Simulation summary

Q: What does r²SCAN give for host-network oxygen near the interface of a-InGa3Zn2O8 covered by a-HfO2 (2.0 Å into the amorphous HfO2 from interface 2, total charge +1, reaction: O-H → H on another O, sought towards the channel's middle) (remark: one path at one site in one model; not checked against measurements)?
A: The forward reaction barrier is 0.99 eV, the reverse activation energy is 0.53 eV and the EFS − EIS is 0.47 eV.

Q: What does PBEsol on HSE06 geometries give for a nearest-neighbor Ga_Si–Al_Si pair in c-Si (charge -1, spin 1/2, about C3v symmetry, nucleus: Si with 3 Si at 2.34 to 2.35 Å and 1 Al at 2.41 Å, 4.04 Å from the atom with the most spin, mean of 3 alike) (remark: the isotropic part lacks core polarization)?
A: The isotropic part of the ²⁹Si hyperfine tensor is -7.09 MHz and the anisotropic part b of the silicon-29 hyperfine interaction (where A∥ = a + 2b) is -2.70 MHz.